formula; system; method; remark; result
amorphous InGaZnO4 with 6.9 OH per nm²; "N atom (in C6H17N2OZr; bonded to 2 C and Zr) of the adsorbed product of the step O-Zr(NEtMe)3* + H2O → O-Zr(NEtMe)2(OH)* + HNEtMe (earlier: Zr(NEtMe)4 binds at O-H and loses NEtMe as HNEtMe), coverage 0.86 per nm²"; r2SCAN on r2SCAN+rVV10 geometries; "one small patch, and a learned potential made the glass; the surface is metastable, as it has a lower form; the product may have lower forms"; "atoms-in-molecules (AIM) charge on N in the ground state -1.29 e; final-state partial charge on N from Bader analysis, including the charge of the core hole -1.22 e; gain in QTAIM electron population of the adsorbate due to the core hole (exaggerates the charge transfer) 0.23"
bcc W(110) with one adsorbed Si atom per cell; 114 Å² surface cell; r2SCAN + Boltzmann transport; this method missed its lab check; "degree of diffuse electron scattering, 1 - p (0 when purely specular) 0.301; surface-scattering contribution to the resistivity–thickness product per surface, thick-film limit, averaged over current directions 4.38 μΩ cm nm; surface-scattering contribution to the resistivity–thickness product per surface, thick-film limit, current along [001] 5.79 μΩ cm nm; surface-scattering contribution to the resistivity–thickness product per surface, thick-film limit, current along [1-10] 2.97 μΩ cm nm; diffuse surface scattering cross section per defect 29.6 Å²; Δ(ρt) relative to the clean surface, per defect per nm² 4.30 μΩ cm nm"